Calculated properties

At the r²SCAN+rVV10 level, a (010) slab of MgTe3Zn2 in Cmc2_1 shows a surface energy of 0.4 J/m².

At the r²SCAN+rVV10 level, a (100) slab of HgI3Li in Cmc2_1 shows a surface energy of 0.2 J/m².

According to r2SCAN meta-GGA, a (103) slab of AuHf2 in I4/mmm has a surface energy of 1.8 J/m².

According to r2SCAN meta-GGA, the (20-23) surface of Y2NiP2 in P63/mmc (no spin) has a surface energy of 1.5 J/m².

At the r2SCAN meta-GGA level, a (001) slab of TiVW2 in Immm shows a surface energy of 2.8 J/m².

According to r²SCAN+rVV10, a (112) slab of Al2BaZn3 in Cmcm has a surface energy of 0.9 J/m².

According to r2SCAN meta-GGA, the (114) surface of Sc3TaRu4 in I4/mmm has a surface energy of 2.4 J/m².

According to r²SCAN+rVV10, a (001) slab of S2Sc3Se2 in C2/m has a surface energy of 0.6 J/m².

According to r2SCAN meta-GGA, the (102) surface of Li6In3Sn in P21/m has a surface energy of 0.5 J/m².

At the r²SCAN+rVV10 level, a (10-10) slab of Hf2Sn in P6_3/mmc shows a surface energy of 1.9 J/m².

At the r2SCAN meta-GGA level, a (11-20) slab of IrNaO6Sr3 in R-3c shows a surface energy of 1.0 J/m².

At the r2SCAN meta-GGA level, a (0001) slab of AlMn3V2 in P-3m1 shows a surface energy of 2.4 J/m².

At the r2SCAN meta-GGA level, a (321) slab of Mg2Pt in I4/mcm shows a surface energy of 1.2 J/m².

At the r²SCAN+rVV10 level, a (010) slab of lithium indium sulfide in Pna2_1 shows a surface energy of 0.6 J/m².

At the r2SCAN meta-GGA level, a (103) slab of Ge2SrZn2 in I4/mmm shows a surface energy of 0.6 J/m².

According to r2SCAN meta-GGA, a (104) slab of Ag2Au3Zn3 in P4mm has a surface energy of 0.9 J/m².